Calculated properties

r2SCAN meta-GGA gives the sulfur interstitial in Ni3Al in Pm-3m (lowest-energy site, S coordinated by 6 Ni) (remark: run without spin, though r2SCAN would give the crystal moments) a smallest ħω of the three localized S modes in a rigid host lattice of 60 meV, an intermediate ħω of the three localized S modes in a rigid host lattice of 60 meV and a vibrational quantum hν of S in a rigid host (stiffest of three modes) of 60 meV.